Calculated properties

MoO(C6H6)_ads on molybdenum (321) / rev-vdW-DF2 / shortest bond from adsorbate Mo to surface Mo: 2.42 Å / shortest bond from adsorbate C to surface Mo: 2.19 Å / shortest bond from adsorbate O to surface Mo: 2.03 Å / Mo-C bond length within the adsorbate: 2.57 Å / longest C-C bond length within the adsorbate: 1.49 Å / Mo-O bond length within the adsorbate: 2.07 Å